We ran DFT-r2SCAN on interstitial oxygen in GdScO$_2$ (R$\bar{3}$m) (remark: may include the filling of a band) and found that its binding energy of one added O atom is 5.96 eV.
We ran DFT-r2SCAN on oxygen at an interstitial site in NiZnSb (F$\bar{4}$3m) and found that its binding energy of one added O atom is 0.32 eV, its volume that one added O atom takes up is 15.2 Å³ and its change of the cell's net moment with one O atom added is 0.00 μB.
We ran DFT-r2SCAN on interstitial O in TiPtSi (Pnma) and found that its binding energy of one added O atom is 2.06 eV, its volume that one added O atom takes up is 8.0 Å³ and its change of the cell's net moment with one O atom added is 0.00 μB.
We ran DFT-r2SCAN on oxygen at an interstitial site in Ni$_5$Si$_3$ (P6$_3$/mcm) and found that its binding energy of one added O atom is 0.53 eV, its volume that one added O atom takes up is 10.7 Å³ and its change of the cell's net moment with one O atom added is 0.00 μB.
When oxygen at an interstitial site in Al$_7$C$_3$N$_3$ (P6$_3$mc) is calculated with DFT-r2SCAN, the binding energy of one added O atom is 3.28 eV, the volume that one added O atom takes up is 4.6 Å³ and the change of the cell's net moment with one O atom added is 0.00 μB.
When interstitial oxygen in ZrO$_2$ (Pca2$_1$) is calculated with DFT-r2SCAN, the binding energy of one added O atom is -1.40 eV, the volume that one added O atom takes up is 6.1 Å³ and the change of the cell's net moment with one O atom added is 0.00 μB.
When oxygen at an interstitial site in ScMgAl$_2$ (P4/mmm) is calculated with BEEF-vdW, the binding energy of one added O atom is 3.53 eV, the volume that one added O atom takes up is 5.0 Å³ and the change of the cell's net moment with one O atom added is 0.00 μB.
We ran DFT-r2SCAN on oxygen at an interstitial site in δ-Ni$_2$Si and found that its binding energy of one added O atom is 0.03 eV, its volume that one added O atom takes up is 9.7 Å³ and its change of the cell's net moment with one O atom added is 0.00 μB.